DFT results

DFT (LDA) gives a nanosheet of palladium selenite (PdSeO3) (-1.5% biaxial strain in its plane) a calculated band gap of 1.1 eV. PBEsol0 gives S4 Sn1 Ti1 (space group P-3m1, no. 164) (+0.8% biaxial strain in the (0001) plane) a calculated band gap of 1.6 eV.